Calculated properties

crystal & symmetry & theory & result \\
\hline
CuInSeS & R3m, rhombohedral & r²SCAN & imaginary part of the interband dielectric function at 0.5 eV 5.0; imaginary part of the interband dielectric function at 0.75 eV 3.3; imaginary part of the interband dielectric function at 1 eV 3.4; imaginary part of the interband dielectric function at 1.25 eV 3.7; imaginary part of the interband dielectric function at 1.5 eV 4.5; imaginary part of the interband dielectric function at 2 eV 3.8 \\
intermetallic Rh$_9$Ir$_2$Pt & P4/mmm, tetragonal & r²SCAN & imaginary part of the interband dielectric function at 0.5 eV 158; imaginary part of the interband dielectric function at 0.75 eV 78; imaginary part of the interband dielectric function at 1 eV 59; imaginary part of the interband dielectric function at 1.25 eV 52; imaginary part of the interband dielectric function at 1.5 eV 47; imaginary part of the interband dielectric function at 2 eV 32 \\
intermetallic LaPd$_2$Sn$_2$ & I4/mmm, tetragonal & r²SCAN & imaginary part of the interband dielectric function at 0.5 eV 32; imaginary part of the interband dielectric function at 0.75 eV 27; imaginary part of the interband dielectric function at 1 eV 17; imaginary part of the interband dielectric function at 1.25 eV 12; imaginary part of the interband dielectric function at 1.5 eV 13; imaginary part of the interband dielectric function at 2 eV 11 \\
intermetallic NbPdAl & Cmcm, orthorhombic & r²SCAN & imaginary part of the interband dielectric function at 0.5 eV 89; imaginary part of the interband dielectric function at 0.75 eV 40; imaginary part of the interband dielectric function at 1 eV 29; imaginary part of the interband dielectric function at 1.25 eV 29; imaginary part of the interband dielectric function at 1.5 eV 22; imaginary part of the interband dielectric function at 2 eV 17 \\
intermetallic Sc$_5$ZrZn$_4$ & P4/mmm, tetragonal & r²SCAN & imaginary part of the interband dielectric function at 3 eV 12; imaginary part of the interband dielectric function at 5 eV 6.0 \\
Ti2Rh3Zn & P-3m1 & r²SCAN & imaginary part of the interband dielectric function at 0.5 eV 48; imaginary part of the interband dielectric function at 0.75 eV 28; imaginary part of the interband dielectric function at 1 eV 27; imaginary part of the interband dielectric function at 1.25 eV 26; imaginary part of the interband dielectric function at 1.5 eV 27; imaginary part of the interband dielectric function at 2 eV 19 \\
intermetallic Hf$_6$MoIr$_5$ & Cmmm, orthorhombic & r²SCAN & imaginary part of the interband dielectric function at 3 eV 16; imaginary part of the interband dielectric function at 5 eV 13 \\
intermetallic Ca$_2$AgGa$_2$ & P4/mbm, tetragonal & r²SCAN & imaginary part of the interband dielectric function at 3 eV 4.1; imaginary part of the interband dielectric function at 5 eV 5.2 \\
intermetallic YRh$_6$Zn$_5$ & Immm, orthorhombic & r²SCAN & imaginary part of the interband dielectric function at 3 eV 12; imaginary part of the interband dielectric function at 5 eV 8.2 \\
intermetallic Hf$_2$NbFe & P4/mmm, tetragonal & r²SCAN & imaginary part of the interband dielectric function at 0.5 eV 57; imaginary part of the interband dielectric function at 0.75 eV 53; imaginary part of the interband dielectric function at 1 eV 45; imaginary part of the interband dielectric function at 1.25 eV 42; imaginary part of the interband dielectric function at 1.5 eV 31; imaginary part of the interband dielectric function at 2 eV 19 \\
intermetallic YCu$_2$Sn$_2$ & C2/m, monoclinic & r²SCAN & imaginary part of the interband dielectric function at 3 eV 16; imaginary part of the interband dielectric function at 5 eV 8.0 \\
Sr2Cu4AsP3 & P-4m2 & r²SCAN & imaginary part of the interband dielectric function at 3 eV 12; imaginary part of the interband dielectric function at 5 eV 8.9 \\
La3Cu2In7 & R-3m & r²SCAN & imaginary part of the interband dielectric function at 3 eV 17; imaginary part of the interband dielectric function at 5 eV 6.0 \\
intermetallic TaNb$_2$W & P4/mmm, tetragonal & r²SCAN & imaginary part of the interband dielectric function at 3 eV 20; imaginary part of the interband dielectric function at 5 eV 23 \\
TiMnRhPt & F-43m & r²SCAN & imaginary part of the interband dielectric function at 3 eV 20; imaginary part of the interband dielectric function at 5 eV 10 \\
intermetallic TiV$_5$W$_6$ & Immm, orthorhombic & r²SCAN & imaginary part of the interband dielectric function at 0.5 eV 55; imaginary part of the interband dielectric function at 0.75 eV 24; imaginary part of the interband dielectric function at 1 eV 22; imaginary part of the interband dielectric function at 1.25 eV 20; imaginary part of the interband dielectric function at 1.5 eV 21; imaginary part of the interband dielectric function at 2 eV 24 \\
intermetallic LaMg$_{11}$Al & C2/m, monoclinic & r²SCAN & imaginary part of the interband dielectric function at 0.5 eV 73; imaginary part of the interband dielectric function at 0.75 eV 68; imaginary part of the interband dielectric function at 1 eV 64; imaginary part of the interband dielectric function at 1.25 eV 63; imaginary part of the interband dielectric function at 1.5 eV 45; imaginary part of the interband dielectric function at 2 eV 19 \\
Mg2PtAg & Fm-3m & r²SCAN & imaginary part of the interband dielectric function at 3 eV 6.6; imaginary part of the interband dielectric function at 5 eV 2.4 \\
Nb$_4$CuGaC$_2$ (niobium copper gallium carbide) & P-6m2, hexagonal & r²SCAN & imaginary part of the interband dielectric function at 3 eV 20; imaginary part of the interband dielectric function at 5 eV 11 \\
Rh$_4$SnSb$_3$ (rhodium tin antimonide) & Pm, monoclinic & r²SCAN & imaginary part of the interband dielectric function at 3 eV 15; imaginary part of the interband dielectric function at 5 eV 13 \\
intermetallic LaYCu$_4$ & Immm, orthorhombic & r²SCAN & imaginary part of the interband dielectric function at 0.5 eV 94; imaginary part of the interband dielectric function at 0.75 eV 76; imaginary part of the interband dielectric function at 1 eV 45; imaginary part of the interband dielectric function at 1.25 eV 30; imaginary part of the interband dielectric function at 1.5 eV 19; imaginary part of the interband dielectric function at 2 eV 7.1 \\
In & Im-3m, cubic & r²SCAN & imaginary part of the interband dielectric function at 0.5 eV 13; imaginary part of the interband dielectric function at 0.75 eV 23; imaginary part of the interband dielectric function at 1 eV 53; imaginary part of the interband dielectric function at 1.25 eV 64; imaginary part of the interband dielectric function at 1.5 eV 33; imaginary part of the interband dielectric function at 2 eV 9.9 \\
Sr2IrAu3Sn4 & P-4m2 & r²SCAN & imaginary part of the interband dielectric function at 0.5 eV 45; imaginary part of the interband dielectric function at 0.75 eV 33; imaginary part of the interband dielectric function at 1 eV 42; imaginary part of the interband dielectric function at 1.25 eV 26; imaginary part of the interband dielectric function at 1.5 eV 16; imaginary part of the interband dielectric function at 2 eV 12 \\
intermetallic MgCuAgGa & F-43m, cubic & r²SCAN & imaginary part of the interband dielectric function at 3 eV 18; imaginary part of the interband dielectric function at 5 eV 3.7 \\
intermetallic BaRh$_2$Ga$_9$ & P6/mmm, hexagonal & r²SCAN & imaginary part of the interband dielectric function at 3 eV 15; imaginary part of the interband dielectric function at 5 eV 7.7 \\
Sr$_7$Sb$_3$O$_2$ & I4/mmm, tetragonal & r²SCAN+rVV10 & imaginary part of the interband dielectric function at 3 eV 9.0; imaginary part of the interband dielectric function at 5 eV 6.2 \\
La$_5$Al$_4$Br$_4$ (lanthanum aluminum bromide) & I4/mcm, tetragonal & r²SCAN+rVV10 & imaginary part of the interband dielectric function at 3 eV 7.6; imaginary part of the interband dielectric function at 5 eV 5.0 \\
Y$_2$MgCBi & P4/mmm, tetragonal & r²SCAN & imaginary part of the interband dielectric function at 0.5 eV 2.5; imaginary part of the interband dielectric function at 0.75 eV 10; imaginary part of the interband dielectric function at 1 eV 13; imaginary part of the interband dielectric function at 1.25 eV 12; imaginary part of the interband dielectric function at 1.5 eV 14; imaginary part of the interband dielectric function at 2 eV 11 \\
WMo2Te2S4 & P3m1 & r²SCAN+rVV10 & imaginary part of the interband dielectric function at 3 eV 12; imaginary part of the interband dielectric function at 5 eV 13 \\
intermetallic La$_2$YFeBi & P4/mmm, tetragonal & r²SCAN+rVV10 & imaginary part of the interband dielectric function at 3 eV 20; imaginary part of the interband dielectric function at 5 eV 9.0 \\
intermetallic TaNbIn & I4mm, tetragonal & r²SCAN & imaginary part of the interband dielectric function at 3 eV 17; imaginary part of the interband dielectric function at 5 eV 14 \\
intermetallic V$_4$Al$_5$ & I4/mmm, tetragonal & r²SCAN & imaginary part of the interband dielectric function at 3 eV 21; imaginary part of the interband dielectric function at 5 eV 11 \\